| Formula | Symmetry | System | Theory | Remark | Result |
|---|---|---|---|---|---|
| TeO3 | P6_322 | neutral O-site vacancy (V_O), O-rich limit, 48-atom supercell | PBEsol | - | formation energy E_f 1.63 eV |
| HfAuZn4 | P6/mmm | (11-20) surface, 6.4 Å thick film | r2SCAN | - | WF 4.54 eV |
| Fr8Pd4SbAs3 | Imm2 | - | r2SCAN | - | theoretical density 6.654 g/cm^3; average nearest-neighbor distance 3.041 angstrom; lattice constant a 11.62 angstrom; unit-cell parameter b 14.33 angstrom; c lattice constant 7.663 angstrom; As–neighbour distance averaged over the 2 closest atoms 2.381 angstrom |
| CoPt3 | I4/mmm | Fe substituting for Co, 1 in 8 | HSE06 | - | density of states N(E) averaged over approximately E_F ± 0.4 eV 0.632 states/eV per atom; DOS spin polarization near E_F -39.52 %; net μ_spin per cell 29.81 μB; highest spin magnetic moment among all atomic sites 3.669 μB |
| Li6CuB4O10 | P1 | neutral O-site vacancy (V_O) (site 4 of 10), 42 atoms per supercell | PBEsol | - | net μ_spin per cell 0.000 μB; highest spin magnetic moment among all atomic sites 0.000 μB |
| K2NiF4-type Sr2RuO4 | - | Ru-site Sb (Sb_Ru), 1 out of 5 | HSE06 | - | density of states N(E) averaged over approximately E_F ± 0.4 eV 0.147 states/eV per atom |
| Cs2SrZn2Se4 | C2/m | (010) surface, 4.2 Å film | r2SCAN | - | E_surf 0.39 J m-2 |
| ZrCu2Ga | P6_3/mmc | (10-10) surface, 7.2 Å thick film | HSE06 | - | WF 3.81 eV |
| IrZn2Ge | P63/mmc | - | HISS | - | calculated bandgap 0.00 eV |
| GaAl4P4As | Imm2 | (100) surface, 3.9 Å film | N12-SX | - | IP 6.30 eV |
| CsK2InCl6 | R3 | neutral In self-interstitial (In_i), 40-atom simulation cell, with respect to the elemental phases | LDA | doubtful: it includes the strain energy of another functional's geometry | formation energy E_f 1.01 eV |
| VCrMnGe | F-43m | neutral vanadium-on-Ge antisite defect, 32 atoms per supercell | PBEsol | doubtful | density of states N(E) averaged over approximately E_F ± 0.4 eV 0.686 states/eV per atom; DOS spin polarization near E_F -53.01 %; net μ_spin per cell 14.79 μB; highest spin magnetic moment among all atomic sites 1.305 μB |
| PtPd12In3 | P4/mmm | Ag substituting for In (site 1 of 2), 1 in 6 | mBEEF | - | substitutional energy 1.91 eV |
| Mn3Fe | - | (0001)-oriented film, film thickness ca. 12 Å, {0001} surface in the underlying hexagonal setting | LDA | doubtful: the pseudopotential, basis or grid may have caused an error | WF 4.55 eV |
| TlSe-type In0.5Ga0.5Te | - | Ga-site Ni (Ni_Ga), 1 out of 8 | LDA | doubtful: the moment doesn't fit the electron count, so bands are partly filled on this k-mesh | net μ_spin per cell 1.865 μB; highest spin magnetic moment among all atomic sites 0.830 μB |
| PtAgO2 | P2/m | (001) surface, 14.0 Å thick film | r2SCAN+SOC | - | WF 5.58 eV |
| Pb4Cd2S3Se3 | C2/m | (010) surface, 18.5 Å thick film | r2SCAN | - | IP 4.51 eV |
| Mg3MoN4 | C2/m | (100) surface, 9.0 Å thick film | TASK | - | IP 4.67 eV |
| CuBC4N4 | P-43m | Cu-site vanadium, 1 out of 4 | PBEsol+SOC | - | net μ_spin per cell 4 μB; highest spin magnetic moment among all atomic sites 2.461 μB; largest orbital moment magnitude on any atom 0.090 μB |
| Na3HoCl6 | P2_1/c | (001) surface, 20.1 Å thick film | PBEsol | - | net magnetization 0.40 μB per atom |
| antiperovskite Ti3InN | - | Ti-site Rh (Rh_Ti), 1 out of 24 | optPBE-vdW | doubtful | net μ_spin per cell 0.004 μB; highest spin magnetic moment among all atomic sites 0.003 μB |
| V5GaAl2 | I4/mmm | (100) surface, 7.3 Å thick film | r2SCAN+SOC | - | WF 4.51 eV |
| Au5Ag4 | I4/mmm | Ga substituting for Au (next to 4 Ag and 8 Au), 1 in 15 | LDA | doubtful | density of states N(E) averaged over approximately E_F ± 0.4 eV 0.311 states/eV per atom |
| ZrW2O8 | Pmn2_1 | Zr-site La (La_Zr), 1 out of 4 | PBEsol | - | net μ_spin per cell 1 μB; highest spin magnetic moment among all atomic sites 0.108 μB |